| Compound | System | Method | Remark | Result |
|---|---|---|---|---|
| SiHBr3_ads → SiHBr2_ads + Br_ads on silicon-terminated tetragonal MoSi2(112) | - | RPBE//rev-vdW-DF2 | - | ETS relative to the gas-phase reactant 0.81 eV |
| the reaction Rh(acac)(cod)* → Rh(cyclo[CH2CH2CHCHCH2CHCHCH])(acac)* + H* on Rh(111) precovered with 1.3 acac per nm² | 1.57 nm² cell, acac: acetylacetonate, cod: 1,5-cyclooctadiene | r2SCAN+rVV10//rev-vdW-DF2 | the same calculation in rev-vdW-DF2 missed its lab check on clean surfaces' barriers; any barrier to entering the layer is left out; the slab's lower magnetic state isn't used | ETS relative to the gas-phase reactant -2.29 eV |
| reaction Al(Me-amd)(CH3)2* → Al(Me-amd)(CH3)* + CH3* on Ni(111) | Me-amd: N,N'-dimethylacetamidinate | RPBE//rev-vdW-DF2 | - | ETS relative to the gas-phase reactant 0.59 eV |
| reaction TiCpCl3* → Ti(cyclo[CCHCHCHCH])Cl3* + H* on Si-terminated C54-TiSi2(111) precovered with 7.3 CH3 per nm² | supercell area of 1.36 nm² | r2SCAN+rVV10//rev-vdW-DF2 | the same calculation in rev-vdW-DF2 missed its lab check on clean surfaces' barriers; the surface itself rearranges; counts from the reactant's rearranged layer; the top may be too high, as its layer is in a higher form than the reactant's; may include a further rebuilding of the surface | ETS relative to the gas-phase reactant 1.76 eV; transition-state destabilisation relative to the clean surface, both energies referenced to the gas (positive = less stable) 1.33 eV |